crystal, symmetry, system, functional, remark, result
HfO2, Pca21, "N on O's site next to a vacancy of O, charge 0, spin 1/2, on the O site with 3 Hf at a mean 2.10 Å and the O site with 4 Hf at a mean 2.18 Å, about C1 symmetry, nucleus: Hf with 5 O at 2.08 to 2.19 Å and 1 N at 2.12 Å, 3.92 Å from the atom with the most spin", HSE, the electron may be partly the host's own, spin density integrated over the atom's Voronoi cell 0.161 electrons; integrated s spin density inside the atomic PAW sphere 0.002 electrons; p contribution to the site's PAW-sphere spin magnetisation 0.004 electrons; d-orbital spin population in the atom's PAW sphere 0.061 electrons
alpha-quartz SiO₂, P3₂21, "interstitial Pt atom, charge -1, spin 1/2, about C1 symmetry, nucleus: Pt with 1 Si at 2.20 Å and 2 O at 2.34 to 2.35 Å, part of the defect and with the most spin", HSE, this charge is never the stable one, spin density integrated over the atom's Voronoi cell 0.540 electrons; integrated s spin density inside the atomic PAW sphere 0.129 electrons; p contribution to the site's PAW-sphere spin magnetisation 0.005 electrons; d-orbital spin population in the atom's PAW sphere 0.247 electrons
c-Si, -, "complex of a substitutional Au atom and an interstitial C atom, charge -2, spin 1/2, about Cs symmetry, nucleus: Au with 5 Si at 2.42 to 2.52 Å, part of the defect, 3.48 Å from the atom with the most spin", PBEsol on HSE06 geometries, another electronic state than HSE06's, spin density integrated over the atom's Voronoi cell 0.108 electrons
4H-SiC, P63mc, "Al on Si's site, 4H polytype, charge 0, spin 1/2, on the hexagonal site of Si, about C1 symmetry, nucleus: Si with 4 C at 1.86 to 1.90 Å, 1.86 Å from the atom with the most spin", PBEsol on HSE06 geometries, the cell is far too small for this state; sensitive to the k-mesh, spin density integrated over the atom's Voronoi cell 0.005 electrons
β-Si₃N₄, -, "complex of antisite Si on the N sublattice and an interstitial H atom, charge -1, spin 1/2, on the N site with 3 Si at a mean 1.74 Å, about C1 symmetry, nucleus: Si with 3 N at 1.77 to 1.78 Å and 1 Si at 2.22 Å, 2.22 Å from the atom with the most spin", PBEsol on HSE06 geometries, this charge is never the stable one, spin density integrated over the atom's Voronoi cell 0.190 electrons